{"formula": "LaCr2P2", "sg": "I4/mmm", "case": "(101) surface, 10.7 Å film", "xc": "PBEsol", "remark": "doubtful", "magnetic moment [Bohr magnetons per atom]": 0.33}
{"formula": "Pd-Sn compound PdSn4", "sg": "P4/nbm", "case": "(100) surface, 12.9 Å film", "xc": "r2SCAN", "average nearest-neighbor distance ⟨dNN⟩ [Å]": 2.719, "z_max − z_min of the slab's atomic positions [Å]": 11.89, "minimum distance between any two atoms [Å]": 2.683}